Relaxed structures from a DFT study of V on Si's site at the 90° Shockley partial in Si (Fd-3m)

They can include metastable forms and reference structures, such as a clean host or a free molecule. Learned potentials proposed many of the starting structures, and made any amorphous part.

The defect in the dipole's cell (Si575V, charge -1, net moment 2 μB), relaxed in r2SCAN:
576
Lattice="18.8433 -18.9121 -0.0004 21.0148 18.9121 -0.0003 0 0 15.3992" pbc="T T T"
Si 16.435 -13.007 0.033
Si 23.08 -12.992 0.042
Si 18.653 -12.214 0.032
Si 25.253 -12.157 0.038
Si 11.927 -9.858 0.026
Si 7.475 -6.656 0.047
Si 9.706 -5.787 0.043
Si 35.301 2.737 0.044
Si 30.725 3.352 0.029
Si 32.936 6.654 0.035
Si 26.257 9.054 0.003
Si 28.496 9.857 0.031
Si 15.159 12.176 0.026
Si 21.752 12.21 0.03
Si 17.335 13 0.027
Si 23.967 12.998 0.041
Si 20.998 -16.153 0.089
Si 16.51 -15.372 0.063
Si 9.696 -3.371 0.064
Si 5.062 -2.747 0.1
Si 31.757 -2.749 0.081
Si 37.834 -0.402 0.112
Si 35.508 0.361 0.081
Si 8.646 2.898 0.127
Si 4.332 3.567 0.095
Si 30.709 5.775 0.051
Si 17.231 15.351 0.062
Si 23.866 15.358 0.078
Si 19.403 16.164 0.069
Si 2.468 0.401 0.173
Si 4.729 -0.392 0.25
Si 9.092 0.619 0.528
Si 30.941 -0.545 0.749
Si 11.362 0.628 1.424
Si 28.801 -0.681 1.641
Si 15.749 -0.397 1.697
Si 26.374 -3.64 1.839
Si 13.151 -3.474 1.824
Si 19.902 -3.544 1.839
Si 28.573 -2.978 1.834
Si 15.453 -2.742 1.823
Si 22.138 -2.738 1.837
Si 22.39 -0.386 1.798
Si 18.014 0.391 1.765
Si 24.634 0.411 1.769
Si 18.29 2.74 1.822
Si 11.776 2.91 1.785
Si 20.526 3.544 1.84
Si 13.991 3.595 1.806
Si 14.053 5.934 1.846
Si 21.934 -9.859 1.919
Si 15.29 -9.843 1.923
Si 28.521 -9.794 1.872
Si 17.522 -9.058 1.915
Si 24.128 -9.057 1.914
Si 30.739 -6.786 1.874
Si 17.559 -6.695 1.877
Si 24.141 -6.72 1.879
Si 26.34 -5.963 1.863
Si 13.085 -5.855 1.877
Si 19.792 -5.903 1.874
Si 32.903 -5.941 1.943
Si 24.963 2.754 1.854
Si 27.26 3.495 1.862
Si 20.635 5.904 1.872
Si 27.334 5.871 1.903
Si 16.259 6.702 1.867
Si 22.868 6.696 1.885
Si 9.685 6.801 1.863
Si 16.279 9.047 1.901
Si 22.9 9.06 1.917
Si 11.905 9.811 1.873
Si 25.132 9.846 1.931
Si 18.477 9.85 1.912
Si 18.437 12.205 1.945
Si 17.666 -16.151 1.992
Si 19.868 -15.36 2.001
Si 13.082 -13.023 1.963
Si 19.771 -13.004 1.962
Si 15.308 -12.215 1.955
Si 21.97 -12.211 1.96
Si 10.813 -9.028 1.952
Si 10.827 -6.622 1.956
Si 6.319 -5.885 1.976
Si 32.836 -3.595 1.978
Si 6.245 -3.513 2.01
Si 34.98 -2.754 1.999
Si 8.466 -2.648 2.023
Si 38.945 0.397 2.036
Si 31.933 2.675 2.018
Si 5.435 2.77 2.029
Si 34.163 3.515 1.987
Si 7.564 3.662 2.038
Si 7.506 5.993 1.969
Si 29.594 6.632 1.958
Si 29.607 9.035 1.96
Si 25.107 12.217 1.96
Si 20.633 13.004 1.955
Si 20.523 15.362 1.989
Si 22.721 16.152 2.005
Si 1.365 -0.403 2.07
Si 34.554 -0.414 2.111
Si 5.806 0.423 2.194
Si 8.085 -0.31 2.385
Si 32.28 0.342 2.408
Si 12.379 -0.303 3.421
Si 27.953 0.322 3.59
Si 14.676 0.405 3.599
Si 12.028 -2.645 3.74
Si 19.077 -0.401 3.708
Si 25.69 -0.402 3.68
Si 21.327 0.407 3.728
Si 14.999 2.749 3.724
Si 10.772 3.759 3.736
Si 18.633 -9.846 3.846
Si 25.222 -9.829 3.843
Si 14.167 -9.051 3.845
Si 20.848 -9.054 3.841
Si 27.42 -9.054 3.802
Si 14.198 -6.669 3.807
Si 20.879 -6.695 3.806
Si 27.421 -6.735 3.79
Si 29.642 -6.058 3.791
Si 16.453 -5.904 3.798
Si 23.092 -5.894 3.802
Si 29.639 -3.755 3.768
Si 16.554 -3.54 3.756
Si 23.19 -3.538 3.773
Si 18.816 -2.753 3.762
Si 25.408 -2.753 3.76
Si 28.38 2.666 3.78
Si 21.606 2.758 3.769
Si 17.224 3.533 3.75
Si 23.866 3.551 3.781
Si 17.327 5.889 3.785
Si 23.97 5.913 3.812
Si 10.779 6.064 3.776
Si 12.999 6.739 3.776
Si 19.542 6.692 3.8
Si 26.223 6.683 3.828
Si 13.002 9.059 3.797
Si 19.574 9.051 3.831
Si 15.195 9.845 3.824
Si 21.788 9.847 3.844
Si 20.996 -16.154 3.932
Si 16.543 -15.354 3.918
Si 16.448 -12.993 3.885
Si 23.077 -12.995 3.891
Si 18.663 -12.207 3.882
Si 25.251 -12.162 3.888
Si 11.927 -9.852 3.876
Si 7.474 -6.651 3.898
Si 9.706 -5.786 3.893
Si 9.697 -3.37 3.913
Si 31.765 -2.867 3.94
Si 5.065 -2.746 3.943
Si 35.344 2.76 3.922
Si 30.72 3.383 3.919
Si 4.331 3.565 3.941
Si 30.708 5.799 3.898
Si 32.944 6.659 3.889
Si 26.254 9.062 3.857
Si 28.493 9.864 3.882
Si 15.16 12.185 3.858
Si 21.754 12.209 3.873
Si 17.339 13.002 3.873
Si 23.969 12.998 3.888
Si 17.238 15.356 3.914
Si 23.87 15.359 3.921
Si 19.414 16.163 3.923
Si 37.917 -0.394 3.99
Si 2.466 0.4 3.997
Si 35.648 0.399 4.014
Si 8.645 2.898 3.976
Si 4.727 -0.391 4.084
Si 31.314 -0.598 4.401
Si 9.09 0.62 4.377
Si 11.359 0.629 5.273
Si 29.066 -0.615 5.377
Si 15.75 -0.396 5.554
Si 18.015 0.393 5.631
Si 24.659 0.405 5.626
Si 11.774 2.911 5.635
Si 28.519 -9.801 5.724
Si 30.739 -6.792 5.722
Si 17.56 -6.692 5.73
Si 24.165 -6.695 5.73
Si 13.087 -5.853 5.728
Si 19.792 -5.902 5.727
Si 26.371 -5.927 5.713
Si 26.433 -3.589 5.686
Si 13.152 -3.472 5.675
Si 19.9 -3.543 5.695
Si 28.648 -2.904 5.674
Si 15.454 -2.741 5.676
Si 22.134 -2.738 5.696
Si 22.405 -0.387 5.652
Si 18.287 2.742 5.678
Si 24.971 2.752 5.701
Si 20.524 3.545 5.698
Si 27.273 3.49 5.713
Si 13.99 3.596 5.657
Si 14.052 5.935 5.698
Si 20.633 5.904 5.725
Si 27.336 5.87 5.75
Si 16.26 6.698 5.71
Si 22.865 6.698 5.741
Si 9.683 6.796 5.714
Si 16.284 9.041 5.738
Si 11.904 9.805 5.723
Si 17.693 -16.14 5.847
Si 13.088 -13.015 5.819
Si 19.784 -12.993 5.813
Si 15.316 -12.21 5.807
Si 21.981 -12.199 5.81
Si 15.293 -9.839 5.775
Si 21.946 -9.845 5.77
Si 17.525 -9.056 5.767
Si 10.815 -9.023 5.804
Si 24.142 -9.039 5.764
Si 10.828 -6.618 5.806
Si 32.918 -5.983 5.797
Si 6.316 -5.88 5.826
Si 32.857 -3.651 5.841
Si 34.988 -2.762 5.85
Si 34.178 3.524 5.845
Si 7.504 5.99 5.819
Si 29.595 6.638 5.812
Si 29.608 9.041 5.809
Si 22.898 9.062 5.769
Si 18.481 9.847 5.757
Si 25.129 9.849 5.785
Si 18.447 12.201 5.787
Si 25.105 12.22 5.812
Si 20.643 12.999 5.802
Si 20.542 15.355 5.834
Si 19.889 -15.349 5.853
Si 6.242 -3.509 5.86
Si 8.464 -2.646 5.873
Si 1.42 -0.4 5.92
Si 39.035 0.414 5.889
Si 31.956 2.66 5.875
Si 5.43 2.768 5.878
Si 7.561 3.659 5.888
Si 22.736 16.151 5.852
Si 34.622 -0.412 5.987
Si 5.794 0.42 6.04
Si 8.078 -0.309 6.232
Si 32.342 0.321 6.234
Si 12.372 -0.303 7.27
Si 28.086 0.319 7.385
Si 14.666 0.406 7.448
Si 25.785 -0.392 7.508
Si 27.429 -6.728 7.64
Si 29.649 -6.052 7.639
Si 29.659 -3.748 7.616
Si 16.557 -3.537 7.609
Si 23.215 -3.526 7.621
Si 18.821 -2.75 7.618
Si 25.438 -2.735 7.607
Si 12.025 -2.645 7.59
Si 19.1 -0.4 7.566
Si 21.365 0.404 7.593
Si 14.996 2.749 7.575
Si 28.408 2.669 7.627
Si 21.617 2.757 7.621
Si 17.219 3.54 7.602
Si 23.879 3.543 7.635
Si 10.77 3.758 7.586
Si 17.323 5.897 7.637
Si 10.777 6.063 7.628
Si 12.996 6.742 7.629
Si 16.459 -12.983 7.737
Si 23.08 -12.991 7.743
Si 18.674 -12.198 7.733
Si 25.253 -12.158 7.739
Si 11.931 -9.844 7.728
Si 18.642 -9.838 7.697
Si 25.226 -9.824 7.694
Si 14.171 -9.045 7.696
Si 20.856 -9.046 7.691
Si 27.423 -9.048 7.652
Si 14.201 -6.665 7.658
Si 20.891 -6.687 7.656
Si 7.472 -6.648 7.746
Si 16.456 -5.9 7.65
Si 23.106 -5.883 7.652
Si 9.705 -5.784 7.743
Si 30.72 5.81 7.746
Si 23.974 5.907 7.663
Si 19.54 6.694 7.651
Si 26.228 6.675 7.681
Si 32.953 6.67 7.742
Si 13 9.064 7.652
Si 19.573 9.051 7.68
Si 26.255 9.058 7.707
Si 15.206 9.815 7.67
Si 21.787 9.849 7.697
Si 28.492 9.867 7.731
Si 15.186 12.142 7.699
Si 21.754 12.209 7.727
Si 17.354 12.987 7.717
Si 23.969 12.999 7.741
Si 21.001 -16.151 7.789
Si 16.562 -15.343 7.769
Si 9.694 -3.368 7.763
Si 31.799 -2.908 7.79
Si 5.066 -2.746 7.798
Si 38.002 -0.393 7.82
Si 35.775 0.417 7.828
Si 35.369 2.767 7.774
Si 8.642 2.898 7.826
Si 30.739 3.397 7.766
Si 4.334 3.568 7.795
Si 17.265 15.339 7.75
Si 23.87 15.359 7.776
Si 19.436 16.156 7.763
Si 4.734 -0.39 7.945
Si 2.478 0.404 7.865
Si 31.358 -0.636 8.204
Si 9.082 0.619 8.228
Si 11.354 0.627 9.124
Si 29.143 -0.594 9.242
Si 15.744 -0.395 9.398
Si 26.457 -3.573 9.537
Si 13.149 -3.472 9.524
Si 19.919 -3.536 9.544
Si 28.674 -2.876 9.519
Si 15.45 -2.74 9.525
Si 22.161 -2.731 9.548
Si 22.481 -0.386 9.509
Si 18.006 0.396 9.469
Si 24.777 0.393 9.496
Si 18.287 2.745 9.524
Si 11.772 2.909 9.485
Si 20.525 3.548 9.544
Si 13.988 3.595 9.507
Si 14.051 5.934 9.547
Si 15.3 -9.831 9.625
Si 21.951 -9.841 9.621
Si 28.521 -9.793 9.575
Si 17.531 -9.049 9.617
Si 24.147 -9.031 9.615
Si 30.74 -6.77 9.581
Si 17.568 -6.686 9.58
Si 24.177 -6.686 9.581
Si 32.944 -6.031 9.629
Si 13.085 -5.852 9.578
Si 19.803 -5.895 9.578
Si 26.383 -5.912 9.562
Si 24.996 2.747 9.553
Si 27.294 3.473 9.571
Si 20.632 5.907 9.574
Si 27.347 5.857 9.601
Si 16.258 6.702 9.568
Si 22.866 6.698 9.589
Si 9.684 6.802 9.566
Si 16.28 9.046 9.604
Si 22.899 9.062 9.619
Si 11.902 9.822 9.578
Si 18.481 9.842 9.609
Si 25.131 9.847 9.635
Si 18.446 12.192 9.641
Si 17.688 -16.142 9.707
Si 19.886 -15.349 9.707
Si 13.103 -13.005 9.67
Si 19.784 -12.992 9.666
Si 15.326 -12.201 9.658
Si 21.982 -12.196 9.662
Si 10.814 -9.021 9.654
Si 10.827 -6.617 9.656
Si 6.316 -5.883 9.678
Si 32.916 -3.719 9.654
Si 6.241 -3.511 9.713
Si 35.025 -2.78 9.677
Si 8.463 -2.647 9.725
Si 31.982 2.695 9.714
Si 5.433 2.77 9.732
Si 34.201 3.538 9.697
Si 7.563 3.662 9.739
Si 7.506 5.995 9.671
Si 29.598 6.644 9.659
Si 29.607 9.044 9.654
Si 25.105 12.219 9.663
Si 20.64 12.999 9.657
Si 20.537 15.355 9.692
Si 22.732 16.152 9.707
Si 1.413 -0.398 9.786
Si 34.774 -0.413 9.761
Si 39.025 0.41 9.767
Si 5.796 0.423 9.9
Si 32.555 0.379 9.872
Si 8.078 -0.31 10.087
Si 12.373 -0.304 11.12
Si 14.667 0.405 11.297
Si 12.024 -2.645 11.441
Si 19.091 -0.399 11.396
Si 25.919 -0.402 11.401
Si 28.307 0.276 11.38
Si 21.35 0.405 11.408
Si 14.997 2.749 11.424
Si 10.77 3.758 11.436
Si 18.64 -9.841 11.547
Si 25.236 -9.811 11.544
Si 14.169 -9.045 11.546
Si 20.857 -9.045 11.541
Si 27.433 -9.026 11.502
Si 14.2 -6.665 11.507
Si 20.897 -6.685 11.506
Si 27.449 -6.698 11.492
Si 29.664 -5.983 11.496
Si 16.455 -5.901 11.497
Si 23.115 -5.878 11.503
Si 29.681 -3.657 11.489
Si 16.556 -3.538 11.454
Si 23.237 -3.521 11.473
Si 18.818 -2.75 11.458
Si 25.471 -2.729 11.468
Si 28.444 2.654 11.482
Si 21.618 2.757 11.463
Si 17.22 3.539 11.451
Si 23.882 3.542 11.477
Si 17.324 5.895 11.489
Si 23.977 5.906 11.509
Si 10.778 6.063 11.477
Si 12.997 6.742 11.477
Si 19.54 6.696 11.502
Si 26.232 6.67 11.528
Si 13 9.062 11.499
Si 19.572 9.054 11.535
Si 15.198 9.835 11.537
Si 21.786 9.849 11.547
Si 21.001 -16.15 11.642
Si 16.537 -15.356 11.625
Si 16.45 -12.993 11.59
Si 23.084 -12.986 11.593
Si 18.666 -12.203 11.585
Si 25.257 -12.149 11.589
Si 11.932 -9.846 11.576
Si 7.473 -6.654 11.598
Si 9.704 -5.786 11.594
Si 9.694 -3.37 11.614
Si 31.874 -2.917 11.559
Si 35.341 2.745 11.645
Si 30.747 3.406 11.626
Si 4.335 3.571 11.646
Si 30.724 5.809 11.58
Si 32.951 6.671 11.59
Si 26.257 9.053 11.555
Si 28.495 9.859 11.583
Si 15.167 12.169 11.583
Si 21.753 12.209 11.58
Si 17.349 12.979 11.568
Si 23.967 12.999 11.592
Si 17.254 15.321 11.605
Si 23.867 15.359 11.629
Si 19.42 16.155 11.621
Si 5.063 -2.746 11.65
Si 37.953 -0.397 11.693
Si 2.47 0.403 11.728
Si 35.705 0.384 11.737
Si 8.644 2.897 11.677
Si 4.729 -0.391 11.801
Si 31.959 -0.611 11.872
Si 9.086 0.619 12.079
Si 11.357 0.628 12.974
Si 15.748 -0.396 13.245
Si 22.431 -0.388 13.321
Si 18.012 0.393 13.313
Si 24.7 0.393 13.281
Si 11.774 2.91 13.335
Si 28.519 -9.797 13.422
Si 30.73 -6.78 13.422
Si 17.559 -6.696 13.427
Si 24.191 -6.672 13.431
Si 13.085 -5.854 13.427
Si 19.793 -5.902 13.422
Si 26.402 -5.881 13.416
Si 13.15 -3.473 13.373
Si 19.906 -3.543 13.385
Si 26.511 -3.532 13.397
Si 28.731 -2.772 13.417
Si 15.452 -2.741 13.372
Si 22.143 -2.737 13.383
Si 29.396 -0.481 13.39
Si 18.289 2.743 13.372
Si 24.99 2.741 13.393
Si 20.527 3.546 13.389
Si 27.295 3.464 13.413
Si 13.989 3.595 13.356
Si 27.348 5.85 13.447
Si 14.052 5.934 13.396
Si 20.634 5.906 13.423
Si 16.258 6.703 13.419
Si 22.868 6.697 13.436
Si 9.683 6.799 13.413
Si 11.899 9.815 13.42
Si 13.07 -13.05 13.515
Si 19.783 -12.993 13.515
Si 15.295 -12.224 13.505
Si 21.982 -12.194 13.511
Si 15.287 -9.849 13.474
Si 21.955 -9.837 13.47
Si 17.519 -9.06 13.465
Si 10.814 -9.026 13.503
Si 24.153 -9.021 13.464
Si 10.827 -6.621 13.506
Si 32.902 -5.966 13.513
Si 6.317 -5.885 13.528
Si 35.001 -2.785 13.522
Si 34.411 -0.494 13.506
Si 31.882 2.508 13.529
Si 34.084 3.48 13.531
Si 7.505 5.992 13.519
Si 29.605 6.623 13.51
Si 16.28 9.047 13.456
Si 29.61 9.028 13.506
Si 22.899 9.061 13.468
Si 18.477 9.849 13.464
Si 25.131 9.846 13.482
Si 18.439 12.203 13.499
Si 25.105 12.218 13.512
Si 20.636 13 13.509
Si 20.528 15.356 13.545
Si 17.681 -16.147 13.554
Si 19.88 -15.351 13.557
Si 32.85 -3.629 13.558
Si 6.242 -3.512 13.563
Si 8.463 -2.647 13.575
Si 1.392 -0.402 13.645
Si 38.992 0.403 13.628
Si 5.433 2.769 13.581
Si 7.563 3.66 13.589
Si 22.724 16.151 13.56
Si 5.798 0.421 13.75
Si 8.08 -0.31 13.938
V 31.915 0.044 14.07
Si 12.377 -0.304 14.969
Si 27.946 0.31 15.122
Si 14.672 0.405 15.145
Si 19.091 -0.402 15.244
Si 25.685 -0.393 15.231
Si 27.425 -9.042 15.349
Si 27.433 -6.721 15.34
Si 29.653 -6.037 15.346
Si 16.453 -5.904 15.346
Si 23.095 -5.892 15.347
Si 29.667 -3.73 15.33
Si 16.556 -3.54 15.304
Si 23.202 -3.537 15.312
Si 18.818 -2.753 15.307
Si 25.419 -2.744 15.301
Si 12.027 -2.646 15.29
Si 21.349 0.404 15.254
Si 14.999 2.748 15.273
Si 21.615 2.756 15.311
Si 17.222 3.537 15.3
Si 23.878 3.542 15.319
Si 10.772 3.759 15.286
Si 17.325 5.893 15.338
Si 10.778 6.064 15.326
Si 12.997 6.743 15.325
Si 12.999 9.064 15.345
Si 18.63 -9.852 15.394
Si 25.228 -9.822 15.392
Si 14.164 -9.052 15.394
Si 20.846 -9.056 15.388
Si 14.198 -6.67 15.356
Si 20.882 -6.697 15.351
Si 28.386 2.646 15.358
Si 23.976 5.906 15.356
Si 19.541 6.695 15.351
Si 26.231 6.672 15.371
Si 19.572 9.054 15.384
Si 15.195 9.841 15.383
Si 21.787 9.849 15.396
